Calculated properties

Crystal & Space group & Case & Method & Remark & Result & measured \\
\hline
orthorhombic Rb₆PtS₂ & Immm & - & r2SCAN+rVV10 & - & formation energy per atom -0.81 eV/atom & - \\
tetragonal MnTiWO₆ & P4₂nm & - & r2SCAN+U & - & theoretical minimum direct band gap 1.37 eV & - \\
orthorhombic K₂Li₂GeS₄ & C222 & - & DFT-HSE06 & - & formation energy per atom -1.15 eV/atom & - \\
tetragonal NaCo₄S₄ & I4/m & double counting: fixed, kelvin: 600 & PBEsol+DMFT at 600 K with a fixed double counting, paramagnetic & - & DMFT bandgap Eg in the PM phase 0.0 eV; ratio of the DMFT effective mass to the band mass 2.2; γ_DMFT per f.u. 60.2 mJ/(mol K²); largest long-lived local moment along one axis in paramagnetic DMFT 0.8 μB; largest instantaneous local magnetic moment along one axis from DMFT 1.71 μB & - \\
tetragonal Ni₅Si₂B & I4/mcm & - & DFT-r2SCAN & - & magnetization M 0.00 Bohr magnetons per atom & - \\
Hf2Pd3 & P4/mmm & - & DFT-r2SCAN & - & cell volume per atom 18.0 Å³/atom & - \\
monoclinic Tl₄(SeO₃)(SeO₄) & Cm & - & r2SCAN+rVV10 & - & magnetization M 0.00 Bohr magnetons per atom & - \\
LaNiIn4 & Cmcm & - & DFT-PBE & - & mass density 7.71 g cm⁻³; E_hull (compound itself excluded from the hull) -14 meV/atom; energy of cohesion 3.44 eV/atom; DOS at EF 0.43 per eV per atom & - \\
orthorhombic LaAu & Pnma & - & DFT-PBE & - & mass density 9.98 g cm⁻³; E_hull (compound itself excluded from the hull) -67 meV/atom; energy of cohesion 4.47 eV/atom; DOS at EF 0.81 per eV per atom & - \\
hexagonal LiBiPoI₂ & P6₃mc & - & optB86b-vdW & - & formation energy per atom -0.66 eV/atom & - \\
orthorhombic Li₈Fe₃N₆ & Ibam & - & DFT-r2SCAN & - & cell volume per atom 9.5 Å³/atom & - \\
rhombohedral Li₄PrZnSb₃ & R3m & - & DFT-r2SCAN & - & cell volume per atom 22.9 Å³/atom & - \\
CrVO4-type VPO₄ & Cmcm & - & r2SCAN+U+rVV10 & - & formation energy per atom -2.56 eV/atom & - \\
orthorhombic NaSr₂LaSe₄ & Cmmm & - & DFT-r2SCAN & - & formation energy per atom -2.20 eV/atom & - \\
monoclinic NaMn₂CrO₆ & Cm & - & r2SCAN+rVV10 & the magnetic order is undecided & maximum local moment m_max 2.47 μB; saturation magnetization 0.30 T; energy of the lowest non-ferromagnetic order relative to the ferromagnetic state -23 meV per magnetic atom & - \\
monoclinic Li₄Ti₃O₈ & C2 & - & DFT-r2SCAN & - & mass density 3.53 g cm⁻³; energy of cohesion 5.79 eV/atom & - \\
monoclinic LiAuHfTe₃ & P2₁/m & - & DFT-r2SCAN & - & magnetization M 0.00 Bohr magnetons per atom & - \\
cubic MnO & P-43m & - & r2SCAN+U & - & mass density 3.53 g cm⁻³; E_hull (compound itself excluded from the hull) 466 meV/atom & MnO (manganosite, Fm-3m): density = 5.364 g/cm³ \\
rhombohedral ZnPtO₃ & R-3 & - & DFT-r2SCAN & - & mass density 9.44 g cm⁻³; energy of cohesion 4.15 eV/atom & - \\
cubic Ba₂TaWO₆ & Fm-3m & - & DFT-r2SCAN & - & saturation magnetization 0.00 T; unsigned degree of spin polarisation at EF 0.0 % & - \\
hexagonal Cs₃CoI₅ & P6₃ & - & DFT-PBE & - & maximum local moment m_max 2.30 μB; saturation magnetization 0.00 T; energy of the lowest non-ferromagnetic order relative to the ferromagnetic state -1 meV per magnetic atom & - \\
hexagonal Zr₅ZnSn₃ & P6₃/mcm & - & DFT-r2SCAN & - & magnetization M 0.00 Bohr magnetons per atom & - \\
tetragonal KCoCrF₆ & I-4m2 & - & DFT-r2SCAN & - & theoretical minimum direct band gap 1.28 eV & - \\
hexagonal HfMn₆Sn₄As₂ & P6/mmm & double counting: fixed, kelvin: 600 & PBEsol+DMFT at 600 K with a fixed double counting, paramagnetic & - & DMFT bandgap Eg in the PM phase 0.0 eV; largest long-lived local moment along one axis in paramagnetic DMFT 3.1 μB; largest instantaneous local magnetic moment along one axis from DMFT 3.37 μB & - \\
orthorhombic Rb₇Mn₈F₂₃ & Amm2 & - & r2SCAN+U & - & cell volume per atom 15.9 Å³/atom & - \\
orthorhombic LiNiMnO₄ & Imma & - & DFT-r2SCAN & - & magnetization M 0.00 Bohr magnetons per atom & - \\
Fe3CoAs4 & P21/m & - & DFT-r2SCAN & - & magnetization M 0.00 Bohr magnetons per atom & - \\
trigonal Ba₂SeCl₂ & P-3m1 & - & DFT-r2SCAN & - & mass density 4.10 g cm⁻³; E_hull (compound itself excluded from the hull) 27 meV/atom; energy of cohesion 4.54 eV/atom & - \\
PbBiO2I & I4mm & - & DFT-HSE06 & - & formation energy per atom -1.05 eV/atom & - \\
CsCuCdTe2 & I-4m2 & - & DFT-r2SCAN & - & formation energy per atom -0.66 eV/atom & - \\
monoclinic LiNiFeO₃ & C2/m & - & r2SCAN+U & - & cell volume per atom 8.9 Å³/atom & - \\
tetragonal Mn₆Ir₂N & I4/mmm & - & DFT-r2SCAN & - & magnetization M 0.00 Bohr magnetons per atom & - \\